First-principles data

compound, symmetry, system, functional, remark, result
diamond cubic silicon, Fd-3m, "(In_Si + O_i) complex, charge +1, Cs symmetry, local vibrational mode: the 2nd highest of 2, mainly a stretch of Si-O", PBEsol at r²SCAN's lattice, the structure may be metastable in r2SCAN, "harmonic wavenumber (64-site cell, one k-point) 596 cm-1"
β-Si3N4(0001) with 6.0 NH2/nm² and 6.0 NH/nm², -, "band of the rock of CH3 bonded to N (mixed with the rock of CH3 bonded to C; the higher in wavenumber of 2 such; 3 modes per cell) at the reacting site after the step N-H* + Hf(NEtMe)4 → N-Hf(NEtMe)3* + HNEtMe, cell area 1.5 nm²", DFT (PBEsol), such values missed their lab check in r2SCAN+rVV10; the product may have lower forms, harmonic wavenumber (intensity-weighted mean) 1189 cm-1
sapphire (alumina), -, "(C_Al + N_O) complex, charge 0, C1 symmetry, local vibrational mode: the highest of 3, shared by the defect's C and N", RPBE at r²SCAN's lattice, "its lab check passed, but had no case like this", harmonic wavenumber 1492 cm-1
alpha-cristobalite SiO2 (101) surface carrying 4.9 × 10¹⁴ single silanols/cm², -, "band of the skeletal bend at Mo bonded to five C and O (mixed with the skeletal bend at C bonded to Mo and O; one mode per cell) at the reacting site after the step Mo(CO)6 → Mo(CO)5* + CO, cell area 1.6 nm²", DFT (PBEsol), such values missed their lab check in r2SCAN+rVV10; the product may have lower forms, harmonic wavenumber 637 cm-1
"AlN(10-10), with one NH2 on each top Al and one H on each top N", -, "band of the rock of CH3 bonded to Si (the highest in wavenumber of 3 such; 3 modes per cell) at the reacting site after the step N-H* + SiMe3(NMe2) → N-SiMe3* + HNMe2, 0.9 nm² cell", rev-vdW-DF2, the product may have lower forms, harmonic wavenumber (intensity-weighted mean) 819 cm-1
monoclinic hafnium oxide, P2_1/c, "(C_O + In_Hf) complex, charge +3, at a 3-fold site of O, C1 symmetry, local vibrational mode: the highest of 3", RPBE at r²SCAN's lattice, "its lab check passed, but had no case like this; the structure may be metastable in r2SCAN", harmonic wavenumber 1008 cm-1
gaseous Cu(CO)⁺, -, "singlet, cation of: carbonylcopper", ωB97X-D3(BJ), -, harmonic wavenumber (mode 1 of 4 in ascending order) 285 cm-1; harmonic wavenumber (mode 2 of 4 in ascending order) 286 cm-1; harmonic wavenumber (mode 3 of 4 in ascending order) 341 cm-1; harmonic wavenumber (mode 4 of 4 in ascending order) 2354 cm-1
wurtzite gallium nitride, P6_3mc, "N_Ga, charge +2, Cs symmetry, local vibrational mode: the 2nd highest of 7", r2SCAN meta-GGA, -, harmonic wavenumber 920 cm-1; harmonic wavenumber (¹⁵N in place of ¹⁴N at the defect's N) 900 cm-1; harmonic wavenumber (¹⁵N in place of ¹⁴N at an N 1.30 Å from the defect's N) 915 cm-1
4H-silicon carbide, P6_3mc, "(P_Si + C_i) complex, 4H polytype, charge +1, Cs symmetry, local vibrational mode: the 2nd highest of 4, mainly a stretch of C-P", PBEsol at r²SCAN's lattice, the ground state's spin is unsure, harmonic wavenumber 1010 cm-1
clean Si0.75Ge0.25(001)-2×1, -, "band of the rock of SiH2 bonded to two Si (mixed with the motion of the slab's own bonds; torsion of SiH2 bonded to Si; the lower in wavenumber of 2 such; one mode per cell) at the reacting site after the step Si2H6(g) → Si2H5* + H* (at the two atoms of one dimer (bare Si and bare Si)), cell area 2.4 nm²", DFT (PBEsol), "the product may have lower forms; less sure, as it couples to atoms that were held", harmonic wavenumber 325 cm-1
gaseous SnFCl2⁺, -, "singlet, cation of: dichlorofluorotin", ωB97X-D3(BJ), -, harmonic wavenumber (mode 1 of 6 in ascending order) 100 cm-1; harmonic wavenumber (mode 2 of 6 in ascending order) 127 cm-1; harmonic wavenumber (mode 3 of 6 in ascending order) 150 cm-1; harmonic wavenumber (mode 4 of 6 in ascending order) 430 cm-1; harmonic wavenumber (mode 5 of 6 in ascending order) 496 cm-1; harmonic wavenumber (mode 6 of 6 in ascending order) 725 cm-1
HfZrO4, Pc, "C on O's site next to interstitial H, polar orthorhombic phase, Hf and Zr in alternate (001) planes, charge -3, at a 4-fold site of O, C1 symmetry, local vibrational mode: the 3rd highest of 4", r2SCAN meta-GGA, the structure may be metastable in r2SCAN, harmonic wavenumber 1069 cm-1
gaseous YBr2⁺, -, "singlet, cation of: yttrium dibromide", ωB97X-D3(BJ), -, harmonic wavenumber (mode 1 of 3 in ascending order) 58 cm-1; harmonic wavenumber (mode 2 of 3 in ascending order) 308 cm-1; harmonic wavenumber (mode 3 of 3 in ascending order) 347 cm-1